Simulation summary

r2SCAN+rVV10 gives Au₃MnSr₂Sb₄ in P-4m2 a magnitude of the spin contribution to the manganese magnetic moment in the presence of SOC of 4.12 μB.